Calculated properties

B3LYP predicts that a Bi dopant on a Sc site (Bi_Sc) in Sc2SrO4 in Cmcm (substitution level 1/12) has a calculated widest DOS gap near the Fermi level EF of 3.907 eV and a calculated energy separation between the highest filled and lowest empty states of 3.907 eV.